Computed values

r2SCAN predicts that the bcc tungsten (110) junction containing 12.3 boron atoms per square nanometre at the interface (stacking from bottom to top, close-packed rows parallel) (remark: an idealized interface) has an average Bader charge of B atoms in the interlayer of -0.90 e and a d_min(B-W) of 2.19 Å.